DFT results

According to r²SCAN-D4//ωB97X-D3(BJ), the gas-phase dissociation AlMe2(PH3) → AlMe2 + PH3 (remark: not checked against measurements) has a bond dissociation energy (BDE) at 0 K of 0.52 eV.

According to PBE0-D3(BJ)//ωB97X-D3(BJ), the gas-phase dissociation MgCp(SH) → MgCp + SH (remark: not checked against measurements) has a bond dissociation energy (BDE) at 0 K of 3.54 eV.

At the r²SCAN-D4//ωB97X-D3(BJ) level, the gas-phase dissociation MoO2Cl2(OMe2) → MoO2Cl2 + Me2O (remark: not checked against measurements) shows a bond dissociation energy (BDE) at 0 K of 0.44 eV.

At the ωB97M-V//ωB97X-D3(BJ) level, the gas-phase dissociation c-C4H2F4 → C4H2F3 (SMILES F[C]1C=CC1(F)F) + F (parent molecule: 3,3,4,4-tetrafluorocyclobutene) (remark: not checked against measurements) shows a bond dissociation energy (BDE) at 0 K of 4.92 eV.

According to PBE0-D3(BJ)//ωB97X-D3(BJ), the gas-phase dissociation ZrCl2(NEt2) → ZrCl(NEt2) + Cl (remark: not checked against measurements; a ground state's spin is unsure) has a bond dissociation energy (BDE) at 0 K of 5.35 eV.

At the r²SCAN-D4//ωB97X-D3(BJ) level, the gas-phase dissociation MoCp2F → MoCp2 + F (remark: not checked against measurements) shows a bond dissociation energy (BDE) at 0 K of 4.62 eV.

At the ωB97M-V//ωB97X-D3(BJ) level, the unimolecular gas-phase decomposition of P(SH)2 to P(SH) + SH (remark: not checked against measurements; a ground state's spin is unsure) shows a bond dissociation energy (BDE) at 0 K of 2.80 eV.

At the B2GP-PLYP-D3(BJ)//ωB97X-D3(BJ) level, the gas-phase dissociation GeH(NH2)2 → GeH(NH2) + NH2 (remark: not checked against measurements) shows a bond dissociation energy (BDE) at 0 K of 1.85 eV.

At the r²SCAN-D4//ωB97X-D3(BJ) level, the removal of one hydrogen atom from an isolated AlH3(OH2) molecule to leave AlH2(OH2) (remark: not checked against measurements) shows a bond dissociation energy (BDE) at 0 K of 3.54 eV.

At the ωB97M-V//ωB97X-D3(BJ) level, the gas-phase dissociation W(CO)5(NCMe) → W(CO)4(NCMe) + CO (NCMe: acetonitrile) (remark: not checked against measurements) shows a bond dissociation energy (BDE) at 0 K of 1.74 eV.

According to r²SCAN-D4//ωB97X-D3(BJ), the unimolecular gas-phase decomposition of ZrF2(NH2) to ZrF2 + NH2 (remark: not checked against measurements; a ground state's spin is unsure) has a bond dissociation energy (BDE) at 0 K of 4.46 eV.

At the B2GP-PLYP-D3(BJ)//ωB97X-D3(BJ) level, the gas-phase dissociation InMe2Cl → InMe2 + Cl (remark: not checked against measurements) shows a bond dissociation energy (BDE) at 0 K of 4.30 eV.

According to ωB97M-V//ωB97X-D3(BJ), the gas-phase dissociation SiHMe(OEt)2 → SiHMe(OEt) + OEt (remark: not checked against measurements; a structure keeps a stray imaginary mode) has a bond dissociation energy (BDE) at 0 K of 5.10 eV.

At the r²SCAN-D4//ωB97X-D3(BJ) level, the gas-phase dissociation SiH3(iBu) → SiH3 + iBu (remark: not checked against measurements) shows a bond dissociation energy (BDE) at 0 K of 3.27 eV.

At the PBE0-D3(BJ)//ωB97X-D3(BJ) level, the gas-phase dissociation GeH3(NCO) → GeH3 + NCO (remark: not checked against measurements) shows a bond dissociation energy (BDE) at 0 K of 4.11 eV.

According to ωB97M-V//ωB97X-D3(BJ), the unimolecular gas-phase decomposition of RuCl2(CO)3 to RuCl2(CO)2 + CO (remark: not checked against measurements) has a bond dissociation energy (BDE) at 0 K of 1.24 eV.

At the B2GP-PLYP-D3(BJ)//ωB97X-D3(BJ) level, the removal of one hydrogen atom from an isolated SnHCl3 molecule to leave SnCl3 (remark: not checked against measurements) shows a bond dissociation energy (BDE) at 0 K of 2.84 eV.

At the ωB97M-V//ωB97X-D3(BJ) level, the gas-phase dissociation SnCl3(NEt2) → SnCl3 + NEt2 (remark: not checked against measurements) shows a bond dissociation energy (BDE) at 0 K of 2.53 eV.

At the PBE0-D3(BJ)//ωB97X-D3(BJ) level, the removal of one hydrogen atom from an isolated RhH3 molecule to leave RhH2 (remark: not checked against measurements) shows a bond dissociation energy (BDE) at 0 K of 2.74 eV.

At the r²SCAN-D4//ωB97X-D3(BJ) level, the gas-phase dissociation Sn(CH2SiMe3)Cl3 → Sn(CH2SiMe3)Cl2 + Cl (remark: not checked against measurements) shows a bond dissociation energy (BDE) at 0 K of 3.67 eV.

At the ωB97M-V//ωB97X-D3(BJ) level, the gas-phase dissociation Rh(EtCp)(cod) → Rh(cod) + EtCp (cod: 1,5-cyclooctadiene) (remark: not checked against measurements) shows a bond dissociation energy (BDE) at 0 K of 3.95 eV.

At the PBE0-D3(BJ)//ωB97X-D3(BJ) level, the gas-phase dissociation ZnEt(OMe) → ZnEt + OCH3 (remark: not checked against measurements) shows a bond dissociation energy (BDE) at 0 K of 3.43 eV.

At the ωB97M-V//ωB97X-D3(BJ) level, the removal of one bromine atom from an isolated ZrOBr2 molecule to leave ZrOBr (remark: not checked against measurements) shows a bond dissociation energy (BDE) at 0 K of 4.39 eV.

According to PBE0-D3(BJ)//ωB97X-D3(BJ), the gas-phase dissociation Ti(NH2)(NMe2) → Ti(NH2) + NMe2 (remark: not checked against measurements; a structure keeps a stray imaginary mode) has a bond dissociation energy (BDE) at 0 K of 3.43 eV.